Simulation summary

formula, system, functional, remark, energy of the parent bulk crystal relative to the bulk monoclinic (P21/c) phase [meV per cation]
unsupported 6-cation-layer ZrO2 (100) slab cleaved from the cubic Fm-3m phase, "uncovered surfaces, symmetry kept fixed", r2SCAN+rVV10, not checked against measurements, 138.1